Calculated properties

When Sc2CH2 (P-3m1) (on the lattice of Sc2CF2) is calculated with LDA (remark: without LO-TO splitting), the highest zone-center phonon frequency is 959 cm⁻¹. When B19 TiPt (Pmma) (+4.5% uniaxial strain along [001], other dimensions held) is calculated with HSE06 (remark: without LO-TO splitting), the highest zone-center phonon frequency is 248 cm⁻¹. When Ag2CdPbS2Se2 (Fmm2, no. 42) (+2.4% shear deformation between [100] and [010]) is calculated with PBEsol (remark: without LO-TO splitting), the highest zone-center phonon frequency is 265 cm⁻¹. When NbPt (P4/mmm) is calculated with PET-OMAD-S (machine-learned potential) (remark: without LO-TO splitting), the highest zone-center phonon frequency is 186 cm⁻¹. When 1T-titanium disulfide (P-3m1, no. 164) is calculated with LDA (remark: without LO-TO splitting), the highest zone-center phonon frequency is 388 cm⁻¹. We ran PBEsol on TiCu2Ni2 (I4/mmm) (on the lattice of TiCu2Al2) (remark: without LO-TO splitting) and found that its highest zone-center phonon frequency is 187 cm⁻¹. We ran PBEsol on YNbN2 (P6_3/mmc, no. 194) (+4.5% (0001) biaxial strain, out-of-plane dimension fixed) (remark: without LO-TO splitting) and found that its highest zone-center phonon frequency is 610 cm⁻¹. When MgPb2ZnSe4 (P-42m) (on the lattice of MgCd2ZnSe4) is calculated with PET-OMat-S (machine-learned potential) (remark: without LO-TO splitting), the highest zone-center phonon frequency is 330 cm⁻¹. When LaGaSi2 (P-3m1, no. 164) (lattice parameters set to LaAlSi2 values) is calculated with HSE06 (remark: without LO-TO splitting), the highest zone-center phonon frequency is 336 cm⁻¹. When germanium diselenide (GeSe2) (P3_121, no. 152) is calculated with HSE06 (remark: without LO-TO splitting), the highest zone-center phonon frequency is 293 cm⁻¹. We ran r2SCAN on ScInGaAl (Pmmm, no. 47) (remark: without LO-TO splitting) and found that its highest zone-center phonon frequency is 286 cm⁻¹. When Gd2MnNi2 (Immm, no. 71) is calculated with PBEsol (remark: without LO-TO splitting), the highest zone-center phonon frequency is 240 cm⁻¹.